crystal & symmetry & system & theory & remark & result \\
\hline
Ga3Al5P4As4 & R3m & neutral Al vacancy (site 3 of 5), 48-atom cell & mTASK & - & total magnetization of the cell 2.975 Bohr magnetons; maximum local spin moment 0.347 Bohr magnetons \\
CaGeO3 perovskite & Pnma & substitutional Cu impurity at the Ca site, 1 in every 8 substituted & DFT-r2SCAN & - & total magnetization of the cell 1 Bohr magnetons; maximum local spin moment 0.672 Bohr magnetons \\
Mg3V2O8 & Cmce & Ti substituting for Mg (site 2 of 2), 1 in 6 & DFT-PBEsol & - & total magnetization of the cell 2 Bohr magnetons; maximum local spin moment 0.493 Bohr magnetons \\
β-Y2Si2O7 & - & substitutional Sr impurity at the Y site, 1 in every 6 substituted & DFT-r2SCAN & - & total magnetization of the cell 1 Bohr magnetons; maximum local spin moment 0.232 Bohr magnetons \\
rock-salt SnSe & Fm-3m & substitutional Nb impurity at the Sn site, 12.5% Nb substitution & SCAN+rVV10 & - & total magnetization of the cell 2.906 Bohr magnetons; maximum local spin moment 1.988 Bohr magnetons \\
monoclinic La2Cl5At & Pm & neutral vacant Cl site (site 5 of 5), periodic cell with 32 atoms & DFT-r2SCAN & - & total magnetization of the cell 1 Bohr magnetons; maximum local spin moment 0.167 Bohr magnetons \\
monoclinic ordered Mg0.4Zn0.6S0.8Se0.2 & Cm & neutral vacant Mg site (next to 3 S and 1 Se), periodic cell with 30 atoms & SOGGA11 & doubtful & total magnetization of the cell 0.001 Bohr magnetons \\
triclinic NaAuI4O12 & P1 & substitutional Ge impurity at the I site (site 2 of 4), 1 in every 8 substituted & DFT-r2SCAN & - & total magnetization of the cell 1 Bohr magnetons; maximum local spin moment 0.261 Bohr magnetons \\